Calculated properties

Q: What does r2SCAN+rVV10 give for the etch step (*Si)2SiF2 + HF(g) → (*Si)SiF3 + *SiH (HF breaking the Si-Si back bond; once the site has reacted with 1 HF) on Si(111) covered by 1 ML H (one per top Si atom) (cell area 1.15 nm²) (remark: this method missed its lab check on barriers)?
A: The activation barrier (from the adsorbed state) is 1.18 eV, the transition-state energy (relative to the separated reactants) is 0.90 eV and the reverse barrier is 2.14 eV.

Q: What does HSE06-D3(BJ)//r2SCAN+rVV10 give for the reaction O-AlMe2* + H2O → O-AlMe(OH)* + CH4 (co-reactant's ligand exchange; following O-H* + AlMe3 → O-AlMe2* + CH4; the grafted Al is bonded to one O and one OH of the surface) on hydroxylated α-cristobalite SiO2(101) with 4.9 single silanols per nm² (surface supercell of 1.63 nm²) (remark: r2SCAN+rVV10 missed its lab check on barriers)?
A: The activation barrier (from the adsorbed state) is 0.85 eV, the transition-state energy (relative to the separated reactants) is -0.10 eV and the reverse barrier (from the adsorbed products) is 1.05 eV.